r2SCAN predicts that a neutral platinum-site vacancy (site 4 of 7) in Ru5Pt7 (Cm) (36-atom supercell) has an average outward breathing displacement of the defect's nearest neighbours of -0.056 Å and a greatest distance moved by any host atom of 0.128 Å.